Calculated properties

According to r2SCAN meta-GGA, Y₂CoAuAl₄ (space group Amm2) has a B_0 of 95 GPa.